Calculated properties

| crystal | symmetry | system | method | electronic DOS in a window of about ±0.4 eV centered on the Fermi energy [states/eV per atom] |
|---|---|---|---|---|
| Rh3V | Pm-3m | In replacing vanadium (In_V), 1 in 8 | r2SCAN meta-GGA | 0.713 |